Simulation summary

r2SCAN with HSE06 band edges predicts that a cadmium self-interstitial (Cdᵢ) in B1 cadmium oxide (remark: further charges may be stable) has a (2+/+) double donor level above the valence band of 0.87 eV, a (2+/+) double donor level below the conduction band of 0.03 eV, a (+/0) donor level above the valence band of 0.89 eV and a (+/0) donor level below the conduction band of 0.01 eV. r2SCAN with HSE06 band edges predicts that a cadmium-on-magnesium antisite (CdMg) in Mg₄CdS₅ (#119) (at (0, 0, 0.2) on a 4e lattice site) has a (+/0) donor level above the valence band of 0.03 eV and a (+/0) donor level below the conduction band of 3.71 eV. r2SCAN with HSE06 band edges gives tantalum in an interstitial position (Taᵢ) in cubic scandium oxide (#206) (growth conditions most conducive to defect formation) a formation energy E_f of the defect with charge -1 for a Fermi level at the top of the valence band of 11.07 eV. DFT-r2SCAN predicts that P on Ge's site next to Sb on Ge's site in diamond-cubic Ge (Fd-3m) has a lowest energy found at a separation of 4.01 Å relative to the nearest-neighbor pair (charge state +2) of -0.20 eV, a lowest energy found at a separation of 4.71 Å relative to the nearest-neighbor pair (charge state +2) of -0.22 eV and a lowest energy found at a separation of 5.68 Å relative to the nearest-neighbor pair (charge state +2) of -0.26 eV. DD-RSH-CAM gives silicon substituting for aluminum (SiAl) in MgAl₂S₄ (magnesium thioaluminate) (#166) a (+/-) transition level above the valence band of 2.36 eV and a (+/-) transition level below the conduction band of 1.39 eV. DFT-HSE06 predicts that BaAg₂SnTeSe₃(01-1) (#1) (half a plane of Ba termination above Se, from the bulk band edges) has an electron affinity χ of 2.60 eV. DFT-r2SCAN predicts that the (010) surface of TiV3O8 (Cm) (ending in TiV3O8 over TiV3O8) has a γ_surf of 0.88 J/m². DFT-r2SCAN predicts that the (001) surface of ZrO2 (P42/nmc) (ending in O over Zr) has a Δz of surface O (positive away from the slab center) of -0.04 angstrom. r2SCAN on a learned potential's paths gives N migration by the vacancy mechanism in GaAl7N8 (Cm) (charge: -3, path: the easiest) an Em of 3.00 eV. In the lab, GaAs (F-43m) shows a defect level below the conduction band of 0.806 eV (for Mo, acceptor, substitutional, Ga site uncertain, luminescence). DD-RSH-CAM predicts that molybdenum substituting for gallium (MoGa) in ZB gallium arsenide has a (+/0) donor level above the valence band of 0.85 eV, a (+/0) donor level below the conduction band of 0.68 eV, a (0/-) acceptor level above the valence band of 1.46 eV and a (0/-) acceptor level below the conduction band of 0.07 eV. DFT-r2SCAN gives the (11-1) surface of GdNbO4 (C2/c) (ending in O over Gd, from the bulk band edges) an electron affinity χ of 1.71 eV. DFT-HSE06 gives vanadium substituting for magnesium in Mg₂CdZnO₄ (#121) (remark: further charges may be stable) a (3+/2+) triple donor level above the valence band of 0.59 eV, a (3+/2+) triple donor level below the conduction band of 2.39 eV, a (2+/+) double donor level above the valence band of 1.68 eV and a (2+/+) double donor level below the conduction band of 1.31 eV. r2SCAN+rVV10 predicts that the (10-10) surface of Sr3Te2Se (P-3m1) (ending in half a plane of SrSe over SrTe, from the bulk band edges) has a VBM depth below vacuum of 4.55 eV. DFT-r2SCAN predicts that Ca₂Pd₂Ag(011) (#71) (Ca termination above Pd) has a half the trace of the surface stress tensor (tensile positive) of 0.8 N/m. DFT-r2SCAN predicts that Na₃Ca₂BiO₆(001) (#70) (Na termination above CaO₂) has a Δz of surface Na (positive away from the slab center) of -0.15 angstrom. r2SCAN with HSE06 band edges gives cobalt substituting for magnesium (CoMg) in AgMg₂InS₄ (#121) a luminescence band width at 300 K for capture of an electron by the defect with charge +1 of 0.28 eV. DFT-HSE06 gives a random mixed crystal of ZnSn₀.₅Ge₀.₅As₂ (#122) a calculated bandgap energy of 0.88 eV. r2SCAN+rVV10 with HSE06 band edges predicts that a zinc self-interstitial (Znᵢ) in K₄ZnAs₂ (#166) (remark: further charges may be stable) has a (2+/0) transition level above the valence band of 0.48 eV and a (2+/0) transition level below the conduction band of 0.95 eV. DFT-r2SCAN predicts that Fe on Ga's site next to Ge on Ga's site in beta-Ga2O3 (C2/m) has a (2+/+) double donor level above the valence band of 0.21 eV and a (+/0) donor level above the valence band of 2.77 eV. DFT-r2SCAN predicts that Pr₃Mn₄Sn₄(001) (#71) (Pr termination above 2 Mn) has a WF of 3.08 eV. r2SCAN+rVV10 gives NbOCl₂ (niobium oxide dichloride) (#12) a layer thickness d (between outermost atomic centres) of 3.91 angstrom, a layer-to-layer distance in the crystal of 6.23 angstrom and a distance of closest approach between atoms of different layers of 3.50 angstrom. DFT-r2SCAN predicts that Sc2SeS2 (Immm) has an E_form of -2.11 eV/atom. DFT-r2SCAN gives a random mixed crystal of Zn₀.₉₃₃Sn₀.₀₆₇O (#186) (remark: The cell didn't keep the structure that is given, since its atoms moved up to 1.1 Å from their sites, so its values are those of a distorted form; The semilocal gap was 0.29 eV narrower at other k-points than at the end members' valleys, so the gap is too wide by about that) a volume of 12.1 Å³/atom. DFT-r2SCAN predicts that the (10-11) surface of Ta4Zn3 (P6/mmm) (ending in Ta over Ta and Zn) has a WF of 3.96 eV. r2SCAN with HSE06 band edges predicts that a molybdenum-on-lanthanum antisite (MoLa) in La₃Mo₄O₁₆F (#2) (Wyckoff 2i, at 0.28 0.66 0.11 in direct coordinates) has a ZPL (h⁺ capture at q = +1) of 2.69 eV, a relaxation energy for hole capture in charge state +1 of 1.14 eV, an emission maximum assuming radiative hole capture by a center of charge +1 of 1.56 eV and a PL FWHM (300 K, hole capture, initial charge +1) of 0.71 eV. DFT-r2SCAN predicts that CoBe₅(110) (#216) (half a plane of Be termination above CoBe₃) has a half the trace of the surface stress tensor (tensile positive) of 0.8 N/m. DFT-r2SCAN gives a random mixed crystal of Cu₂Cd₀.₆₆₇Zn₀.₃₃₃GeSe₄ (#121) a mean first-shell distance R for Cd–Se pairs of 2.66 angstrom and a mean first-shell distance R for Zn–Se pairs of 2.49 angstrom. DFT-r2SCAN gives Ti₅GeSb₂(101) (#140) (Ti termination above Sb) a Δz of surface Ti (positive away from the slab center) of -0.36 angstrom. DFT-r2SCAN predicts that C40 niobium digermanide(10-10) (half a plane of Ge termination above Nb) has a WF of 4.36 eV. r2SCAN with HSE06 band edges predicts that a rubidium-on-samarium antisite (RbSm) in RbSmMo₂O₈ (#60) (growth conditions most conducive to defect formation) (remark: further charges may be stable) has a formation energy E_f of the defect with charge -1 for a Fermi level at the top of the valence band of 5.40 eV and a formation energy E_f of the defect with charge -2 for a Fermi level at the top of the valence band of 7.77 eV. r2SCAN+rVV10 with HSE06 band edges gives Al on As's site in monoclinic As2Se3 (P21/c) (site 4e at 0.37 0.2 0.76, in the growth that favours it most) (remark: further charges may be stable) a formation energy E_f of the defect with charge 0 for a Fermi level at the top of the valence band of 0.79 eV and a formation energy E_f of the defect with charge -1 for a Fermi level at the top of the valence band of 2.92 eV. DFT-r2SCAN gives La₃AlCrS₇(100) (#4) (La termination above LaS₂) a Δz of surface La (positive away from the slab center) of -0.48 angstrom.